{"formula": "H-terminated Ge dangling bond (Ge2O≡Ge-H) near the SiO2/Ge(001) interface", "case": "located in Ge, interface 1 at a distance of 0.6 Å", "xc": "HISS", "remark": "one site in one model; shallow levels aren't counted; a lower structure may be missing", "thermodynamically stable charge state across the entire band gap of Ge [e]": 0.00}
{"formula": "freestanding rutile-type SnO2 (P42/mnm) nanosheet with (101) faces and a thickness of 6 cation layers", "case": "with 3 adsorbed HF per face in a 27 Å² surface unit cell", "xc": "r²SCAN+rVV10", "remark": "not checked against measurements", "interlayer relaxation between cation layers 1 and 2 relative to the bulk (numbered from the surface, averaged over both faces) [%]": 0.2, "interlayer relaxation between cation layers 2 and 3 relative to the bulk (numbered from the surface, averaged over both faces) [%]": -0.1, "interlayer relaxation between cation layers 3 and 4 relative to the bulk (numbered from the surface, averaged over both faces) [%]": 0.0}
{"formula": "bare NiSi(010), in the setting Pnma, whose b is the shortest axis", "case": "F atom (bonded to Si of the surface) of reacted hexafluorobutadiene (split into C4F5 (on Ni and Si) and F (on Si)), coverage 0.89 per nm²", "xc": "r²SCAN ΔSCF on r²SCAN+rVV10 geometries", "remark": "its lab check passed, but had no case like this; the thin slab distorts; the surface is metastable, as it has a lower form; other products may be lower", "F 1s BE (vs. E_F, one-point calibration to experiment) [eV]": 684.97}
{"formula": "dissociative electron attachment to gas-phase SiS2 yielding SiS⁻ + S", "xc": "PBE0-D3(BJ)//ωB97X-D3(BJ)", "remark": "not checked against measurements", "thermodynamic threshold energy at 0 K [eV]": 2.91}
{"formula": "the gas-phase dissociative electron attachment e⁻ + CdMe2 → CdMe + CH3⁻", "xc": "CCSD(T)//ωB97X-D3(BJ)", "remark": "not checked against measurements", "thermodynamic threshold energy at 0 K [eV]": 2.62}
{"formula": "a rearranged form of amorphous InGaZnO4 with OH, after adsorbing 1.7 HF per nm²", "case": "1.16 nm² cell", "xc": "r²SCAN+rVV10", "remark": "a rebuilt layer, which a real surface needn't reach; from a provisional projection; one patch of a glass that a learned potential made", "mean ICOHP of the intact back bonds to Ga, Zn before the modification (surface O bonded to 1 H of the added atoms) [eV]": -5.47, "mean ICOHP of the intact back bonds to Ga, Zn after the modification (surface O bonded to 1 H of the added atoms) [eV]": -3.57}
{"formula": "tellurobismuthite (Bi2Te3)", "case": "Cl-on-Te substitution, at the 3a Wyckoff position with 6 Bi nearest neighbours, average distance 3.27 Å", "xc": "DD-RSH-CAM", "remark": "this method missed its lab check", "highest thermodynamically stable charge state [e]": 1, "lower limit of the stable charge states [e]": 0.00}
{"formula": "isolated neutral Ge–Ba atom pair", "case": "lowest-lying state found, unrestricted orbitals", "xc": "scalar-relativistic PBE0", "remark": "unlike r2SCAN's", "net unpaired electron count at an internuclear distance of 0.45 Å": 2}